Simulation summary

When a neutral vacant nickel site (VNi) in LaNiGe (P6$_{3}$/mmc) (supercell size: 24 atoms, reference: pure elements) is calculated with HSE (remark: doubtful: it includes the strain energy of another functional's geometry), the defect formation energy is 0.90 eV.